Calculated properties

Calculations on Au2Ti4N3 (space group R-3m) with DFT-r2SCAN yield a crystallographic density Dx of 9.56 g/cm^3, a cohesive energy per atom of 5.86 eV/atom and a density of states at the Fermi level of 0.542 per eV per atom.

With DFT-r2SCAN, we obtain for Nd₂Ni₁₂As₇ (space group No. 174) a crystallographic density Dx of 8.63 g/cm^3, an energy relative to the most stable decomposition products of 3 meV/atom and a density of states at the Fermi level of 0.47 per eV per atom.

With DFT-r2SCAN, we obtain for Y5Ni3 (space group Cmcm) a crystallographic density Dx of 5.47 g/cm^3, an energy relative to the most stable decomposition products of 29 meV/atom, a cohesive energy per atom of 4.58 eV/atom and a density of states at the Fermi level of 0.94 per eV per atom.

With r²SCAN+U, we obtain for CaMnO₂ (space group No. 166) a crystallographic density Dx of 4.30 g/cm^3 and an energy relative to the most stable decomposition products of 23 meV/atom.

With r²SCAN+rVV10, we obtain for orthorhombic perovskite YGaO₃ a crystallographic density Dx of 6.30 g/cm^3, an energy relative to the most stable decomposition products of 16 meV/atom and a cohesive energy per atom of 6.26 eV/atom.

With DFT-r2SCAN, we obtain for Ac₅Si₃ (space group No. 140) a crystallographic density Dx of 7.82 g/cm^3, a cohesive energy per atom of 4.46 eV/atom and a density of states at the Fermi level of 0.993 per eV per atom.

With r²SCAN+rVV10, we obtain for TiTa2Si6 (space group P6222) a crystallographic density Dx of 7.52 g/cm^3, an energy relative to the most stable decomposition products of -10 meV/atom, a cohesive energy per atom of 6.14 eV/atom and a density of states at the Fermi level of 0.20 per eV per atom.

With DFT-r2SCAN, we obtain for SrRu₂Sn₂ (space group No. 139) a crystallographic density Dx of 7.64 g/cm^3, a cohesive energy per atom of 4.45 eV/atom and a density of states at the Fermi level of 0.363 per eV per atom.

Calculations on W₃IrB₃ (space group No. 63) with DFT-r2SCAN yield a crystallographic density Dx of 16.67 g/cm^3, an energy relative to the most stable decomposition products of 55 meV/atom, a cohesive energy per atom of 7.40 eV/atom and a density of states at the Fermi level of 0.47 per eV per atom.

In the lab, AlAsO4 (P3121) shows a density of 3.25 g/cm³. With DFT-r2SCAN, we obtain for aluminium arsenate (space group No. 13) a crystallographic density Dx of 5.22 g/cm^3, an energy relative to the most stable decomposition products of 33 meV/atom and a cohesive energy per atom of 5.11 eV/atom.

Experiment gives Li2ZrO3 (C2/c) a density of 4.15 g/cm³. Calculations on Li2ZrO3 (space group Fddd) with DFT-r2SCAN yield a crystallographic density Dx of 4.19 g/cm^3, an energy relative to the most stable decomposition products of -17 meV/atom and a cohesive energy per atom of 5.85 eV/atom.

Calculations on NaCrF₆ (space group No. 62) with r²SCAN+U+rVV10 yield a crystallographic density Dx of 3.11 g/cm^3 and an energy relative to the most stable decomposition products of -35 meV/atom.

Calculations on BeHfN₂ (space group No. 156) with DFT-PBEsol yield a crystallographic density Dx of 8.73 g/cm^3 and an energy relative to the most stable decomposition products of 147 meV/atom.

With DFT-PBEsol, we obtain for CeYN2 (space group R-3m) a crystallographic density Dx of 7.15 g/cm^3, an energy relative to the most stable decomposition products of 14 meV/atom and a density of states at the Fermi level of 0.74 per eV per atom.

With r²SCAN+rVV10, we obtain for InSbSe (space group No. 156) a crystallographic density Dx of 5.55 g/cm^3, an energy relative to the most stable decomposition products of 27 meV/atom and a cohesive energy per atom of 3.12 eV/atom.

With r²SCAN+U, we obtain for Zn2CoTa2O8 (space group C2/c) a crystallographic density Dx of 7.73 g/cm^3 and an energy relative to the most stable decomposition products of 12 meV/atom.

Experimentally, Re2O7 (P212121) has a density of 6.1 g/cm³ (298 K). Experimentally, Re2O7 (rhombic, P212121) has a cohesive energy of 5.2299 eV per atom (0 K). With DFT-r2SCAN, we obtain for Re2O7 (space group P21/m) a crystallographic density Dx of 5.87 g/cm^3, an energy relative to the most stable decomposition products of 35 meV/atom and a cohesive energy per atom of 5.49 eV/atom.

Calculations on AlNb₂N₃ (space group No. 194) with DFT-r2SCAN yield a crystallographic density Dx of 7.10 g/cm^3, an energy relative to the most stable decomposition products of 59 meV/atom, a cohesive energy per atom of 6.51 eV/atom and a density of states at the Fermi level of 0.02 per eV per atom.

With DFT-r2SCAN, we obtain for Zr₄Co₂N (space group No. 227) a crystallographic density Dx of 7.33 g/cm^3, an energy relative to the most stable decomposition products of 55 meV/atom, a cohesive energy per atom of 6.01 eV/atom and a density of states at the Fermi level of 0.52 per eV per atom.

With DFT-r2SCAN, we obtain for Hf2Ti5Al13 (space group P4/mmm) a crystallographic density Dx of 4.83 g/cm^3, an energy relative to the most stable decomposition products of 79 meV/atom, a cohesive energy per atom of 4.54 eV/atom and a density of states at the Fermi level of 0.49 per eV per atom.

With r²SCANh, we obtain for Zn₃Be₁₂GeSe₁₆ (space group No. 160) (nonmagnetic calculation) a crystallographic density Dx of 4.55 g/cm^3.

With r²SCAN+D4, we obtain for Bi(TeO₃)I (space group No. 62) a crystallographic density Dx of 6.65 g/cm^3 and an energy relative to the most stable decomposition products of 42 meV/atom.

Calculations on Cs₆Pb₅InBr₁₈ (space group No. 4) with r²SCAN+rVV10 yield a crystallographic density Dx of 4.85 g/cm^3, an energy relative to the most stable decomposition products of 30 meV/atom and a cohesive energy per atom of 3.10 eV/atom.

Calculations on CuBO₂ (space group No. 122) with r²SCAN+U yield a crystallographic density Dx of 5.48 g/cm^3 and an energy relative to the most stable decomposition products of 155 meV/atom.